Calculations on RhH(PF3)/RhAl(110) with mixed Al/Rh termination with rev-vdW-DF2 yield a minimum adsorbate–surface Rh–Al distance of 2.39 Å, a shortest Rh_ads–Rh_surf distance of 2.79 Å, a minimum adsorbate–surface H–Rh distance of 1.71 Å, a length of the Rh–P bond in the adsorbed state of 2.17 Å, a length of the F–P bond in the adsorbed state of 1.59 Å and a length of the Rh–H bond in the adsorbed state of 1.83 Å.